When Au on the Mo site in 2H-molybdenum ditelluride is calculated with DFT-HSE06 (remark: this charge state isn't settled), the r_min(Au–Te), charge state q = +1 is 2.65 angstrom, the displacement of Au from the lattice site in charge state +1 is 0.66 angstrom, the r_min(Au–Te), charge state q = 0 is 2.64 angstrom, the displacement of Au from the lattice site in charge state 0 is 0.69 angstrom, the r_min(Au–Te), charge state q = -1 is 2.64 angstrom and the displacement of Au from the lattice site in charge state -1 is 0.74 angstrom.

When HCOOH(ads) → COOH(ads) + H(ads) on Ir(211) with 1.6 nm⁻² of preadsorbed hexafluoroacetylacetonate (1.82 nm² cell, hfac: hexafluoroacetylacetonate) is calculated with optB88-vdW//rev-vdW-DF2 (remark: the same calculation in rev-vdW-DF2 missed its lab check on clean surfaces' barriers; the barrier may be too high, as the path starts above the reactants' lowest state; the path may rise further; any barrier to entering the layer is left out; only an estimate, as no saddle converged), the apparent activation energy relative to the gas-phase reactant is -0.92 eV.

We ran DFT-PBEsol on the band of the W-O stretch of O bonded to C and W (mixed with the symmetric W-C stretch of C bonded to Mo, O and three W; 2 modes per cell) at the reacting site after the step Mo(CO)6 → Mo(CO)5* + CO* on clean W(110) (cell covering 1.1 square nanometres) (remark: not checked against measurements; the product may have lower forms) and found that its infrared band strength per cell for out-of-plane polarisation is 0.2 km/mol.

We ran HISS on N_O with added F near the a-SiO₂/a-InGaZnO₄ interface (6.5 Å into the a-InGaZnO₄ from interface 1) (remark: one site in one model; a metastable level in HSE06; includes a wider rearrangement of the stack; an unsure charge correction; its depth differs with its charge; the same calculation in HSE06 missed its lab check) and found that its (+2/+1) charge transition level above the VBM of amorphous InGaZnO₄ is 2.41 eV.

We ran RPBE//rev-vdW-DF2 on an adlayer of MeCp on Al-terminated D023-ZrAl3(110) (2.45 nm² of surface per periodic cell) (remark: not checked against measurements; lies above a mixture of thinner and denser layers in rev-vdW-DF2) and found that its E_f per adsorbate at 3.3 nm⁻² (average, referenced to CH₄(g) and H₂(g)) is 7.44 eV.

We ran HSE06//r2SCAN+rVV10 on the reaction HBr(g) → HBr(surface, split or whole) on HBr/hexagonal La₂O₃(0001) at 5.8 HBr nm⁻², from the clean surface (simulation cell with a 1.20 nm² cross-section parallel to the surface) (remark: not checked against measurements; a rebuilt layer, which a real surface needn't reach) and found that its mean ΔE_rxn from zero up to this coverage is -1.99 eV and its mean reaction energy between 3.3 nm⁻² and this coverage is -1.58 eV.

When the band of the torsion of CH3 bonded to C (2 modes per cell) at the reacting site after the step Si-H* + Mo(NtBu)2(NMe2)2 → Si-Mo(NtBu)2(NMe2)* + HNMe2 on H–Si(100)(2×1) with one Si–H bond per dimer atom (cell covering 1.2 square nanometres) is calculated with rev-vdW-DF2 (remark: not checked against measurements; the product may have lower forms), the infrared band strength per cell for out-of-plane polarisation is 0.0 km/mol.

We ran DFT-HSE06 on Sn on the Hf site in zircon-type hafnium silicate (charge -1, spin 1/2, about D2d symmetry, nucleus: O with 1 Si at 1.61 Å, 1 Hf at 2.17 Å and 1 Sn at 2.20 Å, 2.2 Å from the atom with the most spin, mean of 4 alike) (remark: this charge is never the stable one) and found that its p-projected spin magnetization within the atom's PAW sphere is 0.049 electrons.

We ran G0W0@ωB97X-D3(BJ)//ωB97X-D3(BJ) on gaseous GeHMe (name: hydrido(methyl)germanium) and found that its electron binding energy of occupied level 1, numbered downward from the highest with degenerate levels taken together is 8.8 eV, its electron binding energy of occupied level 2, numbered downward from the highest with degenerate levels taken together is 11.0 eV, its electron binding energy of occupied level 3, numbered downward from the highest with degenerate levels taken together is 14.3 eV and its electron binding energy of occupied level 4, numbered downward from the highest with degenerate levels taken together is 16.5 eV.

When a 2-atom Sn cluster on β-Si3N4(10-10) with 4.5 NH2 and 4.5 NH per nm² (lowest form found, unreacted with the surface) is calculated with r2SCAN+rVV10 (remark: this method missed its lab check; may include a change of the surface itself), the E_b/n relative to isolated adatoms (positive = attractive) is 0.65 eV, the adatom detachment energy (one atom, final state an isolated adatom) is 1.31 eV and the binding energy per atom relative to free atoms (positive = bound) is 2.09 eV.

We ran DFT-HSE06 on Ta on the Hf site in HZO (HfZrO₄) (space group Pc) (total spin moment of 0 μB in the -3 charge state and 1 μB in the -4 charge state) (remark: the host also self-traps holes; such energies were too low in their lab check) and found that its vertical PL energy, valence band hole captured by the defect at q = -4 is 4.28 eV.

When Al(CH₃)₂* on Al/Rh-terminated RhAl(110) precovered with 3.0 CH₂CHCH₂/nm² (1.01 nm² of surface per periodic cell) is calculated with optB88-vdW//rev-vdW-DF2 (remark: the same calculation in rev-vdW-DF2 missed its lab check on clean surfaces), the formation energy, ΔE_form, using solid Al, CH₄ gas and H₂ gas as references is -0.41 eV and the adsorption energy relative to that on the clean surface (positive = destabilized) is -0.21 eV.

We ran r2SCAN ΔSCF on r2SCAN+rVV10 geometries on an O atom (bonded to C, and to Co of the surface; one of 2 alike) of intact adsorbed tricarbonyl(1,3-cyclohexadiene)ruthenium on clean Co(0001) (adsorbed at a surface density of 1.19 × 10¹⁴ per cm²) (remark: its lab check passed, but had no case like this) and found that its O 1s core-level binding energy (CLBE, Fermi-level reference, aligned to one measured peak) is 530.80 eV.

We ran r2SCAN+rVV10 on the reaction O-H* + InEt3 → O-InEt2* + C2H6 (first ligand exchange) on OH-terminated α-cristobalite SiO₂(101) with 4.9 OH nm⁻² as single silanols (calculated in a cell of 1.63 square nanometers) and found that its In–O interatomic distance for the new bond in the product structure is 2.13 angstrom.

We ran DFT-HSE06 on the Ta-N pair (Ta_W–N_S) in 2H-tungsten disulfide (2H polytype, at the measured lattice, charge -1, Cs symmetry, local vibrational mode: the highest of 4) and found that its harmonic vibrational frequency is 627 1/cm.

When an ordered monolayer of the phosphonic acid C11H25O3P (R-PO(OH)2 → RPO3H* + H*, R = undecyl, H* on a surface anion) on bare rutile TiO₂(110) (3.49 molecules/nm², 2 per cell) is calculated with rev-vdW-DF2 (remark: not checked against measurements; sensitive to the slab's thickness; protons moved, so the layer isn't quite the equation's product), the reaction energy per molecule relative to the uncoated surface and gas-phase molecules (negative = favorable) is -3.17 eV and the reaction energy per unit area relative to the uncoated surface and gas-phase molecules (negative = favorable) is -11.1 eV/nm².